Computed values

| Crystal | Space group | Functional | Remark | Result |
|---|---|---|---|---|
| Al5Cu5Co2 | P3m1 | EAM (force field) | doubtful: it relaxed to a cell whose proportions differ from the given one's by over 8% | GH 27.44 GPa; isotropic Young's modulus in the Voigt–Reuss–Hill (VRH) scheme 74.35 GPa; elastic stiffness constant C11 118.9 GPa; elastic stiffness constant C12 74.31 GPa; elastic stiffness constant C13 57.58 GPa; elastic stiffness constant C33 150.9 GPa |
| SrPO3F | P21/c | SevenNet-0 (machine-learned potential) | - | GH 25.42 GPa; isotropic Young's modulus in the Voigt–Reuss–Hill (VRH) scheme 64.78 GPa; ν (Hill average) 0.274; speed of sound (longitudinal, polycrystalline) 4.767 km s⁻¹; polycrystalline transverse sound velocity 2.660 km s⁻¹; Debye temperature from elastic wave velocities 363.3 K |
| ZnHgSSe | Pm | PBEsol | - | GH 20.82 GPa; isotropic Young's modulus in the Voigt–Reuss–Hill (VRH) scheme 56.08 GPa; ν (Hill average) 0.347; speed of sound (longitudinal, polycrystalline) 3.663 km s⁻¹; polycrystalline transverse sound velocity 1.774 km s⁻¹; Debye temperature from elastic wave velocities 206.8 K |
| ZnBa2PAs | P21/m | PET-OMAD-S (machine-learned potential) | - | GH 13.86 GPa; isotropic Young's modulus in the Voigt–Reuss–Hill (VRH) scheme 36.05 GPa; ω_max(Γ) of the simulation cell 345.6 cm-1; ν (Hill average) 0.301; speed of sound (longitudinal, polycrystalline) 3.161 km s⁻¹; polycrystalline transverse sound velocity 1.687 km s⁻¹ |
| PdBaSbO6 | P312 | MACE-MPA-0 (machine-learned potential) | - | GH 30.47 GPa; isotropic Young's modulus in the Voigt–Reuss–Hill (VRH) scheme 81.17 GPa; elastic stiffness constant C11 154.2 GPa; elastic stiffness constant C12 80.27 GPa; elastic stiffness constant C13 48.10 GPa; elastic stiffness constant C33 97.16 GPa |
| Au4Y4SiGe3 | Cm | PBEsol | - | GH 53.86 GPa; isotropic Young's modulus in the Voigt–Reuss–Hill (VRH) scheme 138.1 GPa; ω_max(Γ) of the simulation cell 309.1 cm-1; energy of mixing ΔE_mix (reference states: YAuSi and YAuGe, both in space group P63mc) 1.025 meV/atom; ν (Hill average) 0.282; speed of sound (longitudinal, polycrystalline) 4.310 km s⁻¹ |
| delafossite CuInO2 | R-3m | PBEsol | - | GH 37.05 GPa; isotropic Young's modulus in the Voigt–Reuss–Hill (VRH) scheme 101.8 GPa; elastic stiffness constant C11 178.1 GPa; elastic stiffness constant C12 77.72 GPa; elastic stiffness constant C13 109.2 GPa; elastic stiffness constant C33 338.1 GPa |
| AlGaPd6Ba2 | R-3 | PET-OMat-S (machine-learned potential) | - | GH 18.52 GPa; isotropic Young's modulus in the Voigt–Reuss–Hill (VRH) scheme 49.97 GPa; elastic stiffness constant C11 100.7 GPa; elastic stiffness constant C12 42.04 GPa; elastic stiffness constant C13 33.50 GPa; elastic stiffness constant C33 81.18 GPa |